First-principles data

Crystal	Space group	Case	Theory	Remark	Specific surface energy [J/m²]
beryllium silicon nitride (BeSiN$_2$)	R32, No. 155	(01$\bar{1}$2)-oriented surface	r2SCAN	-	1.65
SrI2-type calcium chloride(111) surface	-	-	r2SCAN	-	0.31
Ta3P	P42/n	(001) surface	r2SCAN	-	2.69
GeNi$_2$V(21$\bar{3}$0) surface	P6$_3$/mmc, No. 194	-	r2SCAN	-	1.99
ScTiMn4	R3m	(11-20) surface	r2SCAN	-	1.74
LaLi$_2$O$_6$V$_2$(110) surface	P4/mmm, No. 123	-	r2SCAN	-	1.14
BaClF$_5$(001) surface	P2$_1$/m, No. 11	-	r2SCAN	-	0.10
AlFe$_4$GeO$_8$(010) surface	P2$_1$, No. 4	-	r2SCAN	may be polar	1.27
AlCo$_2$Si$_2$(0001) surface	P3m1, No. 156	spin-unpolarized	r2SCAN	-	1.89
Cr$_7$LaNi$_6$O$_{18}$(21$\bar{3}$1) surface	R$\bar{3}$, No. 148	-	r2SCAN	-	1.81
O$_4$PdTi(101) surface	I$\bar{4}$m2, No. 119	-	r2SCAN	-	0.90
Li$_2$NbO$_6$Ru(02$\bar{2}$1) surface	R3, No. 146	-	r2SCAN	may be polar	1.21
AsCrTi(0001) surface	P$\bar{6}$2m, No. 189	-	r2SCAN	-	1.60
CaGeMnO$_6$Sr(010) surface	Pc, No. 7	-	r2SCAN	-	1.29
AgSbSe(100) surface	P2$_1$/c, No. 14	-	r2SCAN	-	0.21
As$_2$CoPd$_3$(11$\bar{2}$2) surface	P$\bar{6}$2m, No. 189	spin-unpolarized	r2SCAN	-	1.00